DFT results

[HSE06 with spin–orbit coupling] monoclinic B2 Mg1 O6 Sr2 (space group C2/m, #12), free holes: Seebeck coefficient at 900 K (doping 1e+18 per cm³) = 774 μV/K, Seebeck coefficient at 900 K (doping 1e+19 per cm³) = 576 μV/K, Seebeck coefficient at 900 K (doping 1e+20 per cm³) = 378 μV/K, Seebeck coefficient at 900 K (doping 1e+21 per cm³) = 185 μV/K
[HSE06 with spin–orbit coupling] trigonal Ag1 As1 O6 Te1 (space group P-31c, #163), free holes: Seebeck coefficient at 600 K (doping 1e+18 per cm³) = 809 μV/K, Seebeck coefficient at 600 K (doping 1e+19 per cm³) = 611 μV/K, Seebeck coefficient at 600 K (doping 1e+20 per cm³) = 412 μV/K, Seebeck coefficient at 600 K (doping 1e+21 per cm³) = 212 μV/K
[r²SCAN] orthorhombic PbUO4 (lead uranate) (space group Pbcm, #57), calculated at 300 K: cubic forces at classical thermal displacements percent of harmonic = 16, four phonon percent of heat carrying phonons scattering = 13, tunnelling percent of conductivity = 27
[r²SCAN] rhombohedral Y2ZnTiO6 (yttrium zinc titanium oxide) (space group R3, #146): mean on site force constant (Y) = 226 N/m, mean on site force constant (Zn) = 137 N/m, mean on site force constant (Ti) = 366 N/m, mean on site force constant (O) = 184 N/m
[r²SCAN+rVV10] IrSb3S6 (space group P21/m), at 600 K: median free path (heat carriers) = 6.3 nm, median speed (heat carriers) = 1.7 km/s, median lifetime (heat carriers) = 3.3 ps
[r²SCAN] monoclinic NdTaO4 (neodymium orthotantalate) (space group P2/c, #13), calculated at 300 K: cubic forces at classical thermal displacements percent of harmonic = 14, four phonon percent of heat carrying phonons scattering = 4, tunnelling percent of conductivity = 4
[r²SCAN] fct iron platinum: thermal pressure at 300 K (a) = 8.2 MPa/K, thermal pressure at 300 K (b) = 8.2 MPa/K, thermal pressure at 300 K (c) = 5.7 MPa/K
[r²SCAN+U and HSE06] triclinic Mg2 Mn1 O6 Sb1 (space group P1, #1) (remark: signs depend on the cell's orientation): piezoelectric strain coefficient (d21) = 0.4 pC/N, piezoelectric strain coefficient (d22) = -0.9 pC/N, piezoelectric strain coefficient (d23) = -0.4 pC/N, piezoelectric strain coefficient (d24) = 0.4 pC/N, piezoelectric strain coefficient (d25) = -0.9 pC/N, piezoelectric strain coefficient (d26) = 1.2 pC/N